Relaxed structures from a DFT study of these cases:
- an N vacancy with added OH near the interface of Si3N4 on the polar faces of GaN
- an N vacancy near the interface of Si3N4 on the polar faces of GaN

They can include metastable forms and reference structures, such as a clean host or a free molecule. Learned potentials proposed many of the starting structures, and made any amorphous part.

A periodic cell (Ga75H22N145OSi50, charge +2), relaxed in r2SCAN:
293
Lattice="11.4786 0 0 -0.4415 11.4701 0 -0.2932 -0.2245 23.9293" pbc="T T T"
H 7.257 10.284 0.023
N 10.161 1.232 0.444
N 0.032 6.632 0.544
N 9.184 4.406 0.688
N 1.687 0.432 0.833
N 6.993 1.964 0.793
N 3.84 2.714 0.844
N 0.763 3.568 0.838
N 6.132 4.98 0.772
N 2.168 8.855 0.833
N 10.54 9.634 0.786
N 4.303 11.091 0.781
N 3.057 5.774 0.864
N 8.306 7.353 0.932
N 5.266 8.076 0.897
N 7.42 10.399 1.011
Ga 8.735 2.498 1.257
Ga 9.234 10.968 1.321
Ga 6.533 0.271 1.446
Ga 0.406 1.677 1.36
Ga 5.694 3.168 1.415
Ga 10.951 4.873 1.425
Ga 4.75 6.261 1.42
Ga 1.786 7.028 1.369
Ga 10.135 7.84 1.354
Ga 0.843 10.183 1.387
Ga 3.371 0.9 1.458
Ga 2.585 4.086 1.471
Ga 7.847 5.559 1.469
Ga 3.918 9.335 1.492
Ga 6.999 8.61 1.564
N 0.357 1.736 3.337
N 8.798 2.498 3.271
N 10.968 4.826 3.345
N 10.108 7.84 3.316
N 9.222 10.931 3.3
N 6.535 0.191 3.4
N 3.474 0.942 3.406
N 5.656 3.253 3.373
N 2.57 3.996 3.413
N 7.877 5.542 3.388
N 4.815 6.309 3.389
N 1.693 7.083 3.355
N 3.91 9.358 3.412
N 0.816 10.119 3.363
N 7.004 8.605 3.468
Ga 1.682 0.445 3.986
Ga 10.093 1.23 3.988
Ga 7.015 1.989 3.958
Ga 3.902 2.727 4.026
Ga 0.803 3.501 3.998
Ga 9.212 4.259 3.984
Ga 6.103 5.022 4.02
Ga 3.024 5.8 3.982
Ga -0.051 6.595 4.018
Ga 8.354 7.327 4.018
Ga 2.123 8.857 4.018
Ga 10.533 9.64 3.973
Ga 7.457 10.421 4.003
Ga 4.345 11.151 4.05
Ga 5.229 8.077 4.055
N 7.011 1.977 5.933
N 9.217 4.26 5.942
N 10.531 9.634 5.941
N 1.688 0.447 5.964
N 10.095 1.212 5.957
N 3.903 2.731 5.981
N 0.809 3.497 5.96
N 6.117 5.021 5.967
N 3.022 5.793 5.951
N -0.065 6.569 5.972
N 8.347 7.329 5.965
N 5.226 8.084 5.992
N 2.131 8.865 5.973
N 7.455 10.402 5.959
N 4.343 11.15 5.997
Ga 6.559 0.198 6.586
Ga 3.448 0.953 6.614
Ga 0.378 1.717 6.621
Ga 8.767 2.476 6.584
Ga 5.675 3.231 6.584
Ga 2.578 4.011 6.591
Ga 10.98 4.773 6.588
Ga 7.886 5.537 6.56
Ga 4.785 6.288 6.589
Ga 1.715 7.074 6.585
Ga 10.105 7.865 6.595
Ga 7.004 8.611 6.563
Ga 3.896 9.363 6.603
Ga 0.811 10.142 6.611
Ga 9.217 10.9 6.599
N 8.767 2.474 8.548
N 5.668 3.221 8.544
N 7.884 5.542 8.511
N 4.788 6.272 8.544
N 1.719 7.073 8.539
N 6.998 8.603 8.514
N 6.546 0.182 8.552
N 3.449 0.951 8.581
N 0.386 1.706 8.607
N 2.578 4.002 8.56
N 10.992 4.769 8.558
N 10.112 7.883 8.566
N 3.895 9.347 8.552
N 0.82 10.138 8.597
N 9.217 10.891 8.567
Ga 9.205 4.272 9.127
Ga 6.125 5 9.139
Ga -0.045 6.576 9.116
Ga 8.328 7.334 9.097
Ga 5.233 8.066 9.12
Ga 10.086 1.199 9.206
Ga 6.996 1.962 9.174
Ga 3.899 2.735 9.202
Ga 0.839 3.488 9.228
Ga 3.017 5.782 9.183
Ga 2.139 8.847 9.203
Ga 7.439 10.381 9.16
Ga 4.326 11.13 9.168
Ga 1.713 0.433 9.276
Ga 10.548 9.671 9.256
N 8.348 7.347 11.047
N 6.995 1.946 11.148
N 9.2 4.303 11.077
N 6.139 4.971 11.106
N 3.005 5.784 11.141
N -0.054 6.602 11.072
N 5.244 8.026 11.065
N 7.421 10.365 11.111
N 4.288 11.081 11.123
N 10.066 1.187 11.162
N 3.896 2.743 11.17
N 0.833 3.498 11.245
N 2.15 8.816 11.173
N 1.729 0.417 11.281
N 10.561 9.698 11.336
Ga 10.973 4.823 11.608
Ga 10.099 7.872 11.589
Ga 6.498 0.136 11.704
Ga 8.772 2.498 11.704
Ga 7.862 5.588 11.681
Ga 4.797 6.24 11.691
Ga 6.988 8.581 11.668
Ga 3.938 9.27 11.721
Ga 5.669 3.199 11.751
Ga 1.693 7.039 11.791
Ga 3.51 0.953 11.85
Ga 0.347 1.682 11.865
Ga 2.608 4.035 11.91
Ga 9.107 10.942 11.903
Ga 0.939 10.095 11.972
H 0.225 1.534 13.412
H 3.878 1.144 13.457
N 8.96 2.941 13.541
N 6.194 0.063 13.551
N 10.814 5.205 13.604
N 8.118 5.758 13.644
N 5.019 6.101 13.593
O 9.98 7.718 13.635
N 6.989 8.229 13.56
N 1.382 7.155 13.729
N 4.067 8.684 13.732
N 2.945 4.293 13.789
N 8.604 10.886 13.844
N 5.571 3.147 13.856
N 1.575 9.814 13.948
H 6.543 3.41 14.041
H 0.021 4.536 13.998
Si 9.2 4.559 13.995
H 8.681 9.88 13.992
H 4.278 9.62 14.113
Si 8.336 7.367 14.165
Si 5.489 7.608 14.184
Si 4.554 4.655 14.345
Si -0.174 6.793 14.286
H 0.453 2.654 14.436
Si 5.562 1.333 14.527
Si 2.404 8.346 14.479
Si 7.082 11.245 14.594
Si 8.7 2.302 15.105
N 0.568 3.402 15.135
H 9.861 10.626 15.087
Si 0.962 10.608 15.245
N 7.303 1.422 15.303
Si 2.196 3.924 15.26
N 1.535 0.804 15.531
N 9.101 4.055 15.693
N 10.708 10.652 15.694
N 3.366 2.753 15.842
N 8.494 7.916 15.812
N 4.667 0.473 15.889
N 5.713 7.674 15.892
N 6.614 10.227 15.897
N 10.136 1.835 15.987
N -0.42 6.787 15.998
N 4.706 4.846 16.077
Si 10.715 3.433 16.216
N 2.813 8.045 16.16
Si -0.048 0.841 16.344
Si 3.051 1.193 16.292
H 8.656 4.653 16.384
N 1.946 5.274 16.385
Si 7.039 8.646 16.421
Si 9.782 7.581 16.908
Si 4.392 7.938 16.895
N 1.284 10.015 16.878
Si 5.293 10.884 16.9
Si 4.535 3.359 16.982
H 6.396 2.041 17.064
Si 3.447 5.413 17.199
Si 0.51 5.785 17.16
Si -0.334 10.185 17.364
N 4.255 9.595 17.502
N 11.058 4.267 17.602
Si 2.527 9.172 17.604
N 5.686 2.372 17.716
H 6.816 6.035 17.824
N 2.598 1.37 17.925
N 10.277 8.92 17.934
N -0.113 0.308 18.023
N 9.386 6.43 18.082
N 4.071 6.713 18.093
N 7.097 8.785 18.135
N 6.85 0.14 18.167
N 3.486 4.018 18.188
H 2.139 0.603 18.393
N 0.596 6.78 18.575
Si 7.917 5.994 18.803
H 8.683 2.158 18.88
Si 2.678 2.747 18.945
Si 7.367 10.38 18.877
N 9.673 2.217 19.099
Si 10.057 3.9 19.075
Si 5.897 1.283 19.159
N 8.353 4.425 19.333
N 2.107 8.864 19.323
Si 10.371 0.692 19.448
Si 10.564 6.525 19.374
N 8.979 10.689 19.491
Si 6.503 8.139 19.714
Si 10.089 9.303 19.663
Si 4.282 6.285 19.827
N 4.971 -0.064 19.942
Si 1.604 7.282 19.946
N 1.296 3.037 19.958
N 3.828 2.3 20.109
N 10.939 4.993 20.067
N 5.426 4.905 20.158
N 7.492 6.867 20.241
N 2.562 5.871 20.257
N 9.885 7.774 20.313
N 4.894 7.935 20.259
N 6.643 9.765 20.309
N 6.407 2.479 20.365
Si 7.111 4.047 20.45
N 2.142 0.328 20.497
Si 1.132 4.662 20.623
N -0.03 9.897 20.579
Si 1.721 10.074 20.585
Si 3.777 0.741 20.802
Si 4.898 3.373 20.764
Si 4.778 9.744 20.804
N 10.995 0.933 21.142
Si 1.133 1.605 21.062
H -0.386 10.709 21.104
N 0.697 7.374 21.549
Si 8.688 7.373 21.481
H 0.157 8.237 21.517
N 3.134 9.884 21.67
Si 7.256 10.106 21.919
N 8.362 0.296 22.137
N 7.363 4.311 22.177
N 0.773 4.836 22.322
N 8.205 8.758 22.31
N 4.516 3.642 22.415
N 9.546 6.029 22.357
N 5.526 10.153 22.396
H 7.563 0.835 22.496
N 4.078 0.943 22.472
Si 9.801 1.261 22.521
N 1.681 2.311 22.535
N 10.123 3.037 22.515
H 5.492 6.121 22.567
Si -0.164 6.243 22.659
Si 8.969 4.397 22.846
Si 0.382 3.357 23.049
Si 5.785 4.727 22.958
Si 4.05 10.831 22.967
Si 3.431 2.409 23.056
H 1.932 8.629 23.74
H 10.178 9.395 23.694
H 5.012 7.902 23.807
H 7.955 7.272 23.851

A periodic cell (Ga75H22N145OSi50, charge +2), relaxed in r2SCAN:
293
Lattice="11.4786 0 0 -0.4415 11.4701 0 -0.2932 -0.2245 23.9293" pbc="T T T"
H 7.253 10.3 0.025
N 10.16 1.231 0.448
N 0.033 6.632 0.545
N 9.184 4.405 0.688
N 1.688 0.434 0.839
N 6.994 1.967 0.796
N 3.842 2.715 0.842
N 0.763 3.567 0.841
N 6.133 4.982 0.765
N 2.168 8.859 0.834
N 10.541 9.637 0.787
N 4.305 11.092 0.784
N 3.058 5.778 0.862
N 8.307 7.357 0.931
N 5.267 8.08 0.896
N 7.42 10.404 1.014
Ga 8.735 2.502 1.257
Ga 9.234 10.971 1.323
Ga 6.533 0.276 1.449
Ga 0.407 1.679 1.363
Ga 5.694 3.173 1.411
Ga 10.951 4.876 1.423
Ga 4.752 6.264 1.414
Ga 1.787 7.032 1.367
Ga 10.136 7.843 1.352
Ga 0.844 10.185 1.387
Ga 3.373 0.903 1.458
Ga 2.586 4.089 1.467
Ga 7.846 5.563 1.463
Ga 3.918 9.338 1.494
Ga 6.999 8.615 1.562
N 0.358 1.745 3.339
N 8.798 2.508 3.273
N 10.969 4.836 3.343
N 10.108 7.85 3.316
N 9.223 10.941 3.303
N 6.535 0.2 3.403
N 3.475 0.952 3.407
N 5.656 3.264 3.371
N 2.572 4.006 3.409
N 7.877 5.553 3.383
N 4.816 6.32 3.386
N 1.694 7.093 3.354
N 3.911 9.367 3.414
N 0.817 10.127 3.364
N 7.005 8.615 3.467
Ga 1.684 0.454 3.983
Ga 10.093 1.241 3.988
Ga 7.014 2 3.955
Ga 3.903 2.738 4.024
Ga 0.805 3.513 3.994
Ga 9.212 4.271 3.98
Ga 6.103 5.033 4.017
Ga 3.026 5.81 3.979
Ga -0.049 6.606 4.015
Ga 8.354 7.338 4.015
Ga 2.124 8.865 4.018
Ga 10.534 9.65 3.974
Ga 7.457 10.431 4.003
Ga 5.23 8.086 4.054
Ga 4.345 11.161 4.051
N 7.009 1.993 5.931
N 9.218 4.28 5.937
N 3.024 5.81 5.95
N 10.532 9.651 5.943
N 1.69 0.462 5.962
N 10.095 1.23 5.958
N 3.904 2.748 5.979
N 0.811 3.516 5.955
N 6.118 5.037 5.964
N -0.064 6.587 5.97
N 8.347 7.348 5.963
N 5.229 8.1 5.993
N 2.132 8.88 5.973
N 7.456 10.419 5.962
N 4.344 11.164 5.999
Ga 6.56 0.216 6.585
Ga 3.449 0.972 6.61
Ga 0.384 1.737 6.611
Ga 8.763 2.499 6.575
Ga 5.675 3.249 6.583
Ga 2.58 4.028 6.59
Ga 10.982 4.791 6.583
Ga 7.886 5.557 6.556
Ga 4.786 6.304 6.591
Ga 1.717 7.09 6.586
Ga 10.106 7.881 6.593
Ga 7.005 8.628 6.564
Ga 3.898 9.376 6.602
Ga 0.814 10.158 6.608
Ga 9.217 10.918 6.596
N 8.759 2.506 8.537
N 5.67 3.244 8.544
N 10.996 4.794 8.549
N 7.883 5.572 8.505
N 4.792 6.294 8.546
N 1.721 7.094 8.54
N 7 8.629 8.52
N 6.548 0.203 8.555
N 3.449 0.975 8.575
N 0.396 1.733 8.595
N 2.58 4.025 8.558
N 10.113 7.907 8.566
N 3.896 9.363 8.551
N 0.823 10.158 8.599
N 9.217 10.918 8.573
Ga 9.207 4.305 9.116
Ga 6.129 5.022 9.144
Ga -0.044 6.598 9.119
Ga 8.33 7.358 9.102
Ga 5.235 8.086 9.125
Ga 10.092 1.245 9.171
Ga 6.995 1.985 9.177
Ga 3.902 2.758 9.202
Ga 0.84 3.516 9.228
Ga 3.02 5.803 9.186
Ga 2.141 8.865 9.208
Ga 10.551 9.692 9.243
Ga 7.438 10.405 9.158
Ga 4.321 11.15 9.156
Ga 1.714 0.456 9.27
N 8.353 7.383 11.049
N 10.073 1.261 11.119
N 9.201 4.35 11.054
N 6.148 4.994 11.106
N 3.01 5.806 11.142
N -0.053 6.635 11.07
N 5.253 8.052 11.072
N 7.423 10.399 11.136
N 4.277 11.102 11.103
N 6.997 1.966 11.157
N 3.9 2.767 11.17
N 0.831 3.529 11.241
N 2.151 8.839 11.181
N 1.729 0.44 11.279
N 10.554 9.743 11.361
Ga 10.966 4.856 11.632
Ga 10.103 7.902 11.606
Ga 6.475 0.163 11.701
Ga 8.772 2.57 11.685
Ga 7.871 5.62 11.696
Ga 4.801 6.257 11.694
Ga 6.995 8.602 11.68
Ga 3.943 9.291 11.732
Ga 3.51 0.979 11.833
Ga 5.673 3.228 11.769
Ga 1.694 7.056 11.795
Ga 9.111 11.026 11.79
Ga 0.353 1.718 11.851
Ga 2.605 4.056 11.915
Ga 0.948 10.12 11.985
H 0.194 1.5 13.389
N 6.072 -0.042 13.528
H 3.876 1.162 13.462
N 8.947 2.97 13.542
N 10.801 5.209 13.586
N 8.126 5.804 13.63
N 5.022 6.105 13.596
O 10.012 7.748 13.643
N 7.007 8.291 13.581
N 1.397 7.144 13.73
N 4.077 8.678 13.74
N 5.552 3.144 13.844
N 2.931 4.287 13.794
N 8.975 0.054 13.886
H -0.013 4.527 14
N 1.582 9.796 13.97
H 6.519 3.368 14.102
Si 9.159 4.573 14.085
H 4.282 9.622 14.109
Si 8.366 7.407 14.162
Si 5.508 7.609 14.187
Si 4.543 4.649 14.341
Si -0.16 6.771 14.289
H 9.329 11.075 14.324
H 0.423 2.634 14.439
Si 5.49 1.304 14.512
Si 2.422 8.323 14.485
Si 6.921 11.2 14.607
Si 8.776 1.747 14.705
N 0.529 3.373 15.142
N 7.194 1.389 15.236
Si 2.158 3.891 15.257
Si 0.973 10.564 15.281
H 9.919 9.974 15.511
N 1.457 0.76 15.553
N 9.195 4.316 15.747
N 10.708 10.57 15.742
N 3.331 2.708 15.832
N 8.542 7.966 15.817
N 4.612 0.416 15.896
N 10.059 1.804 15.913
N 5.743 7.636 15.897
N 6.596 10.188 15.917
N -0.388 6.795 16.007
N 4.685 4.812 16.071
Si 10.6 3.438 16.175
N 2.835 8.024 16.164
Si -0.137 0.814 16.338
Si 2.999 1.155 16.305
H 9.024 5.083 16.385
N 1.935 5.245 16.382
Si 7.055 8.617 16.441
Si 9.825 7.588 16.922
Si 4.415 7.895 16.896
N 1.361 10.03 16.922
Si 5.269 10.863 16.922
H 6.397 2.044 17.044
Si 4.514 3.32 16.966
Si 3.435 5.382 17.193
Si 0.498 5.728 17.168
N 4.288 9.542 17.534
Si -0.23 10.198 17.463
N 11.063 4.195 17.608
Si 2.57 9.128 17.632
N 5.668 2.336 17.7
H 6.815 6.038 17.825
N 2.583 1.347 17.94
N -0.127 0.322 18.031
N 10.334 8.924 17.952
N 9.392 6.436 18.08
N 4.068 6.681 18.092
N 7.117 8.765 18.147
N 6.849 0.118 18.166
N 3.476 3.989 18.18
H 2.158 0.578 18.433
N 0.6 6.742 18.581
H 8.704 2.129 18.729
Si 7.919 5.981 18.796
Si 2.667 2.729 18.947
Si 7.366 10.363 18.886
Si 5.896 1.271 19.148
N 9.643 2.193 19.111
Si 10.056 3.873 19.061
N 8.356 4.417 19.329
N 2.112 8.835 19.339
Si 10.566 6.499 19.38
Si 10.351 0.684 19.466
N 8.977 10.669 19.501
Si 6.506 8.119 19.722
Si 10.088 9.285 19.675
Si 4.283 6.261 19.827
N 4.967 -0.08 19.941
N 1.294 3.016 19.969
Si 1.605 7.252 19.951
N 3.822 2.287 20.11
N 10.93 4.965 20.07
N 5.428 4.889 20.154
N 7.497 6.85 20.243
N 2.566 5.846 20.263
N 9.891 7.755 20.318
N 4.895 7.915 20.26
N 6.639 9.748 20.315
N 6.404 2.465 20.356
Si 7.117 4.028 20.44
N 2.143 0.309 20.509
Si 1.125 4.641 20.624
N -0.026 9.89 20.573
Si 1.729 10.053 20.598
Si 3.779 0.731 20.802
Si 4.898 3.358 20.757
Si 4.78 9.728 20.808
N 10.992 0.922 21.148
Si 1.133 1.589 21.068
H -0.379 10.705 21.096
Si 8.689 7.356 21.482
H 0.157 8.22 21.517
N 0.7 7.358 21.553
N 3.139 9.865 21.681
Si 7.258 10.092 21.923
N 8.363 0.282 22.143
N 7.364 4.295 22.171
N 0.772 4.824 22.325
N 8.209 8.744 22.31
N 4.518 3.631 22.411
N 9.547 6.018 22.361
N 5.529 10.142 22.401
H 7.559 0.824 22.488
N 4.081 0.934 22.473
Si 9.798 1.254 22.526
N 1.679 2.297 22.541
N 10.122 3.027 22.519
H 5.496 6.114 22.556
Si -0.164 6.232 22.662
Si 8.968 4.387 22.844
Si 5.787 4.719 22.949
Si 4.054 10.824 22.97
Si 3.433 2.402 23.054
Si 0.381 3.347 23.052
H 1.935 8.633 23.741
H 10.177 9.399 23.695
H 7.957 7.282 23.85
H 5.012 7.909 23.805

A periodic cell (Ga75H22N145OSi50, charge +2), relaxed in r2SCAN:
293
Lattice="11.4786 0 0 -0.4415 11.4701 0 -0.2932 -0.2245 23.9293" pbc="T T T"
H 7.252 10.293 0.024
N 10.162 1.234 0.446
N 0.033 6.634 0.547
N 9.186 4.407 0.687
N 1.689 0.435 0.844
N 6.996 1.966 0.8
N 3.844 2.717 0.844
N 0.764 3.569 0.842
N 6.137 4.982 0.767
N 2.17 8.858 0.834
N 10.542 9.637 0.786
N 4.306 11.093 0.783
N 3.06 5.776 0.87
N 8.308 7.356 0.931
N 5.268 8.079 0.897
N 7.421 10.402 1.013
Ga 8.74 2.5 1.251
Ga 9.235 10.972 1.315
Ga 6.534 0.273 1.446
Ga 0.406 1.68 1.359
Ga 5.696 3.172 1.41
Ga 10.952 4.876 1.422
Ga 4.755 6.263 1.414
Ga 1.787 7.03 1.365
Ga 10.137 7.843 1.351
Ga 0.845 10.184 1.385
Ga 3.376 0.903 1.455
Ga 2.587 4.086 1.469
Ga 7.85 5.562 1.463
Ga 3.921 9.338 1.491
Ga 7.002 8.613 1.561
N 0.359 1.738 3.341
N 8.8 2.502 3.272
N 10.97 4.83 3.345
N 10.109 7.843 3.316
N 9.223 10.934 3.3
N 6.537 0.193 3.404
N 3.477 0.945 3.409
N 5.658 3.257 3.374
N 2.573 3.998 3.414
N 7.88 5.545 3.385
N 4.819 6.313 3.388
N 1.695 7.086 3.355
N 3.913 9.361 3.413
N 0.818 10.121 3.365
N 7.006 8.608 3.469
Ga 1.685 0.448 3.981
Ga 10.094 1.232 3.986
Ga 7.018 1.993 3.952
Ga 3.905 2.73 4.025
Ga 0.805 3.506 3.994
Ga 9.214 4.263 3.98
Ga 6.106 5.026 4.016
Ga 3.028 5.803 3.975
Ga -0.048 6.598 4.014
Ga 8.355 7.33 4.014
Ga 2.126 8.858 4.014
Ga 10.533 9.643 3.97
Ga 7.46 10.423 4.001
Ga 4.347 11.154 4.049
Ga 5.232 8.079 4.052
N 7.014 1.981 5.932
N 9.22 4.265 5.94
N 3.026 5.797 5.949
N 10.53 9.638 5.941
N 1.691 0.451 5.968
N 10.095 1.214 5.958
N 3.906 2.733 5.986
N 0.811 3.502 5.959
N 6.121 5.025 5.965
N -0.062 6.573 5.971
N 8.347 7.333 5.965
N 5.229 8.088 5.995
N 2.135 8.867 5.972
N 7.457 10.406 5.962
N 4.346 11.153 6.002
Ga 6.564 0.204 6.583
Ga 3.451 0.956 6.613
Ga 0.378 1.723 6.611
Ga 8.769 2.483 6.58
Ga 5.681 3.236 6.58
Ga 2.579 4.016 6.585
Ga 10.982 4.778 6.586
Ga 7.889 5.54 6.557
Ga 4.788 6.29 6.586
Ga 1.718 7.077 6.581
Ga 10.107 7.867 6.59
Ga 7.007 8.616 6.564
Ga 3.899 9.364 6.6
Ga 0.812 10.141 6.6
Ga 9.218 10.904 6.601
N 8.768 2.483 8.545
N 5.676 3.226 8.544
N 7.887 5.546 8.51
N 4.793 6.274 8.543
N 1.724 7.079 8.537
N 7.001 8.611 8.521
N 6.553 0.191 8.555
N 3.451 0.951 8.597
N 0.383 1.715 8.601
N 2.58 4.008 8.559
N 10.997 4.774 8.556
N 10.114 7.885 8.562
N 3.898 9.35 8.554
N 0.819 10.133 8.588
N 9.215 10.895 8.579
Ga 9.209 4.279 9.13
Ga 6.131 5.005 9.143
Ga -0.04 6.581 9.114
Ga 8.333 7.335 9.095
Ga 5.235 8.066 9.117
Ga 1.692 0.428 9.244
Ga 10.084 1.213 9.2
Ga 7.004 1.971 9.181
Ga 3.908 2.75 9.182
Ga 0.841 3.495 9.228
Ga 3.021 5.79 9.182
Ga 2.14 8.85 9.205
Ga 10.55 9.666 9.249
Ga 7.435 10.387 9.168
Ga 4.343 11.126 9.157
N 8.353 7.35 11.042
N 9.208 4.312 11.076
N 6.145 4.971 11.11
N 3.013 5.789 11.139
N -0.045 6.612 11.065
N 5.244 8.029 11.063
N 7.406 10.377 11.137
N 4.308 11.08 11.138
N 10.065 1.203 11.16
N 7.008 1.957 11.152
N 3.906 2.745 11.17
N 0.84 3.502 11.246
N 2.153 8.825 11.174
N 1.702 0.405 11.263
N 10.564 9.7 11.336
Ga 3.48 0.946 11.648
Ga 10.98 4.835 11.616
Ga 10.103 7.87 11.601
Ga 8.779 2.52 11.736
Ga 7.87 5.592 11.695
Ga 4.804 6.242 11.696
Ga 6.987 8.569 11.657
Ga 3.938 9.261 11.736
Ga 6.505 0.171 11.752
Ga 5.687 3.204 11.775
Ga 1.699 7.045 11.795
Ga 9.118 10.947 11.835
Ga 0.342 1.695 11.871
Ga 2.611 4.046 11.915
Ga 0.941 10.084 12.013
H 0.227 1.503 13.409
H 3.764 1.169 13.499
N 6.152 0.208 13.604
N 8.994 2.968 13.561
N 10.836 5.232 13.589
N 8.136 5.78 13.645
N 5.052 6.114 13.592
O 9.995 7.735 13.631
N 7.011 8.252 13.556
N 1.4 7.168 13.726
N 4.08 8.699 13.732
N 5.513 3.098 13.841
N 2.994 4.3 13.775
H 8.151 9.871 13.774
N 8.468 10.852 13.835
H 0.04 4.556 13.998
Si 9.229 4.589 14.004
N 1.575 9.831 13.956
H 6.495 3.146 14.125
H 4.29 9.625 14.137
Si 8.359 7.385 14.175
Si 5.506 7.624 14.19
Si 4.602 4.656 14.335
Si -0.156 6.811 14.288
Si 5.053 1.275 14.386
H 0.507 2.657 14.445
Si 2.408 8.365 14.489
H 9.273 10.801 14.497
Si 7.421 -0.014 14.732
N 0.618 3.453 15.082
Si 8.78 2.365 15.161
Si 2.24 3.937 15.243
Si 0.894 10.597 15.259
N 1.496 0.807 15.515
N 7.471 1.478 15.505
N 9.195 4.115 15.7
N 10.667 10.62 15.688
N 3.386 2.698 15.805
N 8.493 7.931 15.815
N 4.551 0.398 15.889
N 5.719 7.684 15.892
N 6.543 10.247 15.878
N 10.221 1.896 15.995
N -0.401 6.801 15.997
N 4.727 4.807 16.067
Si 10.81 3.463 16.213
N 2.824 8.047 16.158
Si -0.1 0.765 16.319
Si 2.964 1.168 16.327
H 8.776 4.719 16.402
N 1.983 5.285 16.372
Si 7.037 8.677 16.414
Si 9.79 7.596 16.908
Si 4.395 7.933 16.901
N 1.3 10.015 16.889
Si 5.246 10.868 16.916
H 6.388 1.99 17.028
Si 4.546 3.314 16.965
Si 3.481 5.392 17.194
Si 0.546 5.801 17.16
Si -0.349 10.171 17.317
N 4.253 9.57 17.54
N -0.357 4.281 17.613
Si 2.523 9.167 17.618
N 5.672 2.309 17.694
H 6.826 6.032 17.816
N 2.533 1.383 17.947
N 10.297 8.905 17.948
N -0.126 0.281 18.025
N 9.397 6.423 18.068
N 4.092 6.694 18.088
N 7.102 8.788 18.128
N 6.834 0.112 18.173
N 3.494 3.987 18.161
H 1.98 0.653 18.374
N 0.615 6.782 18.58
H 8.745 2.154 18.731
Si 7.928 5.991 18.793
Si 7.37 10.373 18.881
Si 2.667 2.751 18.956
N 9.69 2.217 19.099
Si 10.081 3.899 19.072
Si 5.905 1.266 19.153
N 8.366 4.421 19.323
N 2.113 8.859 19.34
Si 10.377 0.681 19.437
Si 10.572 6.528 19.364
N 8.977 10.68 19.504
Si 6.505 8.134 19.706
Si 10.102 9.302 19.661
Si 4.291 6.28 19.828
N 4.967 -0.067 19.949
N 1.292 3.042 19.973
Si 1.614 7.281 19.957
N 3.818 2.304 20.117
N 10.944 5 20.071
N 5.432 4.898 20.152
N 7.499 6.864 20.231
N 2.572 5.865 20.26
N 9.893 7.77 20.312
N 4.898 7.927 20.26
N 6.641 9.755 20.311
N 6.407 2.474 20.351
Si 7.123 4.034 20.436
N 2.14 0.326 20.511
Si 1.135 4.666 20.629
N -0.029 9.889 20.603
Si 1.719 10.072 20.594
Si 3.774 0.743 20.802
Si 4.904 3.367 20.759
Si 4.779 9.739 20.806
N 10.992 0.935 21.143
Si 1.131 1.602 21.069
H -0.387 10.701 21.125
Si 8.693 7.37 21.474
H 0.168 8.238 21.521
N 0.705 7.371 21.559
N 3.137 9.879 21.68
Si 7.26 10.097 21.917
N 8.364 0.288 22.146
N 7.37 4.302 22.168
N 0.776 4.837 22.329
N 8.206 8.747 22.314
N 4.524 3.638 22.413
N 9.548 6.027 22.36
N 5.53 10.149 22.401
H 7.565 0.823 22.509
N 4.082 0.942 22.474
Si 9.803 1.259 22.512
N 1.682 2.309 22.543
N 10.127 3.037 22.518
H 5.504 6.12 22.561
Si -0.163 6.243 22.658
Si 8.973 4.396 22.841
Si 5.793 4.724 22.949
Si 4.054 10.83 22.964
Si 3.435 2.409 23.054
Si 0.385 3.357 23.051
H 1.935 8.633 23.741
H 10.18 9.396 23.694
H 7.959 7.281 23.85
H 5.015 7.908 23.806
